First-principles data

r²SCAN run on lithium indium diselenide (LiInSe₂) in Pmc2₁, orthorhombic, spin-restricted finished: formation enthalpy = -1.05 eV/atom
r²SCAN run on Re₂BaP₂ in I4/mmm, tetragonal finished: formation enthalpy = -0.63 eV/atom
r²SCAN run on SnHfO₃ in R3m, rhombohedral finished: formation enthalpy = -2.70 eV/atom
r²SCAN run on Pt₅Y in P6₃mc, hexagonal finished: formation enthalpy = -0.67 eV/atom
r²SCAN run on Ni₉NbTi₂ in R-3m, rhombohedral finished: formation enthalpy = -0.39 eV/atom
r²SCAN run on MnLiCsTe₂ in I-4m2, tetragonal finished: formation enthalpy = -1.11 eV/atom
r2SCAN+rVV10 run on AlB3O6 in P21 finished: formation enthalpy = -2.72 eV/atom
PBE run on FeKCl₃ in Pnma, orthorhombic finished: formation enthalpy = -1.25 eV/atom
r2SCAN+rVV10 run on PtTl₂I₄Cl₂ in P4₂/mnm, tetragonal finished: formation enthalpy = -0.62 eV/atom
rev-vdW-DF2 run on cubic rubidium germanium bromide in Pm-3m, cubic finished: formation enthalpy = -1.09 eV/atom
r²SCAN run on Y2NiOsO6 in P21/c finished: formation enthalpy = -2.49 eV/atom
PBE run on rock-salt praseodymium nitride in Fm-3m, cubic finished: formation enthalpy = -1.24 eV/atom [measured: formation enthalpy -327 kJ/mol, or -1.69 eV/atom (rock salt)]
r²SCAN run on Hf₂UN₂ in R-3m, rhombohedral, spin-restricted finished: formation enthalpy = -1.37 eV/atom
r2SCAN+rVV10 run on ordered NbI₂.₅Cl₀.₅ in P-1, triclinic finished: formation enthalpy = -0.79 eV/atom
r2SCAN+U run on FeMoO₅P in C2/c, monoclinic finished: formation enthalpy = -2.15 eV/atom
PBE run on Heusler Rh2CuSn in Fm-3m finished: formation enthalpy = -0.33 eV/atom
r²SCAN run on Sr₂RbCsF₆ in Fm-3m, cubic finished: formation enthalpy = -3.64 eV/atom
HSEsol run on Pd₅K₁₀Cl₂₄ in P4mm, tetragonal finished: formation enthalpy = -1.42 eV/atom
HSEsol run on MgCs₂Br₄ in I4/mmm, tetragonal finished: formation enthalpy = -1.86 eV/atom
r2SCAN+rVV10 run on 3R-Gd₂CBr₂ finished: formation enthalpy = -1.46 eV/atom
r²SCAN run on Rh₃LuCaSi in R-3m, rhombohedral finished: formation enthalpy = -0.88 eV/atom
r2SCAN+U run on VSn₃Sr₄O₁₂ in P2₁/c, monoclinic finished: formation enthalpy = -2.65 eV/atom
r2SCAN+rVV10 run on InPb₂Br₅ in I4/mcm, tetragonal finished: formation enthalpy = -0.98 eV/atom
r²SCAN run on barium thorate (BaThO₃) in Pnma, orthorhombic finished: formation enthalpy = -3.57 eV/atom